With DFT-r2SCAN, we obtain for an O atom (bonded to 2 Ga and 1 Zn; 2.31 Å from the defect) at an O vacancy (charge 0; the missing O was bonded to 2 Ga and 1 Zn; nearest metals Ga at 1.4 Å, Zn at 1.4 Å, Ga at 2.1 Å, Zn at 3.5 Å and Zn at 3.6 Å) in amorphous InGaZnO4 (cooled at 3 K/ps) (remark: such values missed their lab check; a learned potential made the glass) a ¹⁷O quadrupolar coupling constant C_Q of -6.19 MHz and an EFG tensor asymmetry of 0.83.